Simulation summary

hexagonal La3HfBi5 in P63/mcm was studied in r2SCAN+rVV10, where its real dielectric function ε_1(633 nm) equals 8.9 and its absorptive part ε_2 of the complex permittivity for 633 nm light equals 21. NbRh in Pmma was studied in r2SCAN meta-GGA, where its real dielectric function ε_1(633 nm) equals -0.51 and its absorptive part ε_2 of the complex permittivity for 633 nm light equals 27. Within r2SCAN meta-GGA, WMo in P21/m is found to have a real dielectric function ε_1(633 nm) of 5.1 and an absorptive part ε_2 of the complex permittivity for 633 nm light of 29. cubic NiAlSn in F-43m was studied in r2SCAN meta-GGA, where its real dielectric function ε_1(633 nm) equals 5.3 and its absorptive part ε_2 of the complex permittivity for 633 nm light equals 6.8. orthorhombic Ca5YPd6 in Cmmm was studied in r2SCAN meta-GGA, where its real dielectric function ε_1(633 nm) equals -11 and its absorptive part ε_2 of the complex permittivity for 633 nm light equals 8.3. ZrCuAu in P-6m2 was studied in r2SCAN meta-GGA, where its real dielectric function ε_1(633 nm) equals -6.6 and its absorptive part ε_2 of the complex permittivity for 633 nm light equals 22. Within r2SCAN meta-GGA, tetragonal HfPd5Ag2 in I4/mmm is found to have a real dielectric function ε_1(633 nm) of 3.7 and an absorptive part ε_2 of the complex permittivity for 633 nm light of 27. Within r2SCAN meta-GGA, cubic ScHfRuRh in F-43m is found to have a real dielectric function ε_1(633 nm) of -1.4 and an absorptive part ε_2 of the complex permittivity for 633 nm light of 13. MgCo2NiC in P4/mmm was studied in r2SCAN meta-GGA, where its real dielectric function ε_1(633 nm) equals -3.9 and its absorptive part ε_2 of the complex permittivity for 633 nm light equals 20. Within r2SCAN meta-GGA, tetragonal SrCa2AlO in P4/mmm is found to have a real dielectric function ε_1(633 nm) of 6.6 and an absorptive part ε_2 of the complex permittivity for 633 nm light of 9.3. Within r2SCAN meta-GGA, hexagonal MgPdP in P-62m is found to have a real dielectric function ε_1(633 nm) of 3.7 and an absorptive part ε_2 of the complex permittivity for 633 nm light of 4.8. trigonal Ca2Pd4GeSi in P-3m1 was studied in r2SCAN meta-GGA, where its real dielectric function ε_1(633 nm) equals -5.5 and its absorptive part ε_2 of the complex permittivity for 633 nm light equals 4.3.